Computed values

GGA-PBE gives HfSi$_7$C$_4$Ge$_4$ in P3m1, trigonal a density of states within about 0.4 eV of the Fermi level of 0.286 states/eV per atom.
GGA-PBEsol gives HfCO$_4$ in Pmmm, orthorhombic (at a pressure of 5 GPa) (remark: doubtful) a density of states within about 0.4 eV of the Fermi level of 0.234 states/eV per atom.
GGA-PBE predicts that Ta3SnS6 in P63/mcm has a density of states within about 0.4 eV of the Fermi level of 0.251 states/eV per atom.
r2SCAN meta-GGA predicts that V$_3$Cu$_2$S$_6$Te in P$\bar{6}$2m, hexagonal has a density of states within about 0.4 eV of the Fermi level of 0.468 states/eV per atom.
DFT-LDA gives TiNbSi$_4$ in C2/m, monoclinic (lattice fixed to that of ZrTiSi$_4$) a density of states within about 0.4 eV of the Fermi level of 0.427 states/eV per atom.
GGA-PBE gives ordered Ta$_{0.25}$Nb$_{0.75}$S$_2$ in P2/m, monoclinic (ε$_{biax}$ = +1.5% in the (001) plane) a density of states within about 0.4 eV of the Fermi level of 0.571 states/eV per atom, an energy relative to the unstrained cell of 4.574 meV/atom and a mean in-plane stress, positive in tension of 2.439 GPa.
GGA-PBEsol gives Au10SnBi in C2 (+1.6% uniaxial strain along [100]) a density of states within about 0.4 eV of the Fermi level of 0.310 states/eV per atom.
DFT-LDA predicts that Ta3Mo3C4 in P3m1 (+0.8% biaxial strain in the (0001) plane) has a density of states within about 0.4 eV of the Fermi level of 0.477 states/eV per atom.
LDA (VWN) predicts that Nb8CN7 in C2/m (+1% uniaxial strain along [100]) has a density of states within about 0.4 eV of the Fermi level of 0.283 states/eV per atom.
r2SCAN meta-GGA gives Na2LiNi3O6 in P-1 (-1.5% biaxial strain in the (010) plane) a density of states within about 0.4 eV of the Fermi level of 0.171 states/eV per atom, a spin polarisation near the Fermi level of 99.81 % and a largest spin moment on one atom of 0.857 μB.
GFN1-xTB (tight binding) gives TaW3S8 in Imm2 a density of states within about 0.4 eV of the Fermi level of 0.285 states/eV per atom.
r2SCAN meta-GGA predicts that Ti$_6$Hf$_2$CN$_3$ in C2/m, monoclinic has a density of states within about 0.4 eV of the Fermi level of 0.474 states/eV per atom.
vdW-DF gives IrCo4Al7 in Pmmm (+1% biaxial strain in the (001) plane) a density of states within about 0.4 eV of the Fermi level of 0.631 states/eV per atom.
r2SCAN+D3(BJ) gives ordered TiSnS$_{2.5}$Se$_{1.5}$ in Pm, monoclinic (remark: doubtful: the average over energy may be far from the value at the Fermi level itself, and can even change the other way) a density of states within about 0.4 eV of the Fermi level of 0.198 states/eV per atom.
GGA-PBE predicts that Hf$_3$Si$_3$N$_8$ in R$\bar{3}$m, rhombohedral has a density of states within about 0.4 eV of the Fermi level of 0.049 states/eV per atom.
RPBE gives Ti$_2$ZrHf$_3$N$_6$ in Pm, monoclinic (ε$_{biax}$ = -1.5% in the (001) plane) a density of states within about 0.4 eV of the Fermi level of 0.358 states/eV per atom.
r2SCAN meta-GGA gives TaZr$_3$Hf$_2$N$_6$ in P3m1, trigonal a density of states within about 0.4 eV of the Fermi level of 0.274 states/eV per atom.
GGA-PBEsol gives CrTiN$_2$ in P4/mmm, tetragonal a density of states within about 0.4 eV of the Fermi level of 0.474 states/eV per atom, a spin polarisation near the Fermi level of 17.27 % and a largest spin moment on one atom of 2.032 μB.
GGA-PBE gives NiNbSi in F$\bar{4}$3m, cubic (remark: doubtful) a density of states within about 0.4 eV of the Fermi level of 0.858 states/eV per atom.
WC predicts that TaNb$_2$VO$_8$ in Pm, monoclinic (+6.75% shear, axes [010] and [100]) has a density of states within about 0.4 eV of the Fermi level of 0.469 states/eV per atom, a spin polarisation near the Fermi level of 32.76 % and a largest spin moment on one atom of 1.766 μB.
r2SCAN+rVV10 predicts that Nb$_3$Sn$_3$C$_4$Ge$_2$ in P3m1, trigonal has a density of states within about 0.4 eV of the Fermi level of 0.436 states/eV per atom.
GGA-PBE gives Ni$_3$Pd$_2$ in C2/m, monoclinic (ferromagnetic) a density of states within about 0.4 eV of the Fermi level of 1.499 states/eV per atom, a spin polarisation near the Fermi level of -65.59 % and a largest spin moment on one atom of 0.784 μB.
PBE+D3(BJ) gives ReMoSe4 in P-3m1 a density of states within about 0.4 eV of the Fermi level of 0.466 states/eV per atom.
r2SCAN meta-GGA predicts that beta-Ag2Te in P21/c (+1.5% shear strain between [010] and [100]) (remark: doubtful) has a density of states within about 0.4 eV of the Fermi level of 0.040 states/eV per atom.
GGA-PBE predicts that Fe$_3$Li$_2$TeO$_8$ in P6$_3$mc, hexagonal (at a pressure of 3 GPa) has a density of states within about 0.4 eV of the Fermi level of 0.578 states/eV per atom, a spin polarisation near the Fermi level of -30.01 % and a largest spin moment on one atom of 3.464 μB.
r2SCAN+D3(BJ) predicts that orthorhombic W2TiMoSe8 in Pmm2 ((010) biaxial strain, ε = -1%) has a density of states within about 0.4 eV of the Fermi level of 0.246 states/eV per atom, an energy relative to the unstrained cell of 3.116 meV/atom and a mean in-plane stress, positive in tension of -2.282 GPa.
GGA-PBE gives Co$_2$Ir in Immm, orthorhombic ((010) biaxial strain, ε$_∥$ = +4.5%, ε$_⊥$ = 0) a density of states within about 0.4 eV of the Fermi level of 1.596 states/eV per atom, a largest spin moment on one atom of 1.555 μB, an energy relative to the unstrained cell of 71.48 meV/atom and a mean in-plane stress, positive in tension of 18.85 GPa.
DFT-LDA predicts that Pb$_6$C$_5$Ge in P3m1, trigonal has a density of states within about 0.4 eV of the Fermi level of 0.226 states/eV per atom.
r2SCAN meta-GGA predicts that CoWP in Pnma has a density of states within about 0.4 eV of the Fermi level of 0.553 states/eV per atom.
SCAN gives In$_6$Ag$_4$Rb in P$\bar{6}$m2, hexagonal (at a pressure of 2 GPa) a density of states within about 0.4 eV of the Fermi level of 0.294 states/eV per atom.
PBE+rVV10L predicts that Bi$_2$SbSe$_3$ in P3m1, trigonal (lattice fixed to that of Bi$_2$SbTe$_3$) has a density of states within about 0.4 eV of the Fermi level of 0.154 states/eV per atom.
GGA-PBEsol predicts that Ni$_3$CoGe$_2$Si$_2$ in Pmm2, orthorhombic (-3.6% uniaxial deformation along [010]) has a density of states within about 0.4 eV of the Fermi level of 0.386 states/eV per atom, an energy relative to the unstrained cell of 0.578 meV/atom and a uniaxial stress, positive in tension of -0.057 GPa.